Q: What does rev-vdW-DF2 give for F atom adsorbed on Rh(111) at a F precoverage of 13.9 nm⁻² (lateral cell area: 1.01 nm²) (remark: this method missed its lab check on clean surfaces)?
A: The E_ad (negative = bound) is -1.95 eV and the E_ads − E_ads(clean surface), positive if weaker is 1.82 eV.

Q: What does r2SCAN+rVV10 give for NH3 adsorbed on chlorinated rutile TiO2(110) with 2.6 terminal and 2.6 bridging Cl per nm² (adsorbed as the whole molecule, 0.87 per square nanometre) (remark: not checked against measurements; depends on the slab's thickness)?
A: The energy of adsorption, negative when adsorption is favorable is -1.61 eV.

Q: What does r2SCAN+rVV10 give for AsH3 adsorbed on bare TiN(100) (coverage 0.86 per nm², intact) (remark: this method missed its lab check; the program warned about an electronic state)?
A: The energy of adsorption, negative when adsorption is favorable is -0.57 eV.

Q: What does ωB97M-V//r2SCAN+rVV10 give for SF6 on amorphous SiO2 with 4.1 Si-CH3 groups/nm² (adsorbed as the whole molecule, 0.69 per square nanometre) (remark: not checked against measurements; one small patch, and a learned potential made the glass)?
A: The energy of adsorption, negative when adsorption is favorable is -0.39 eV.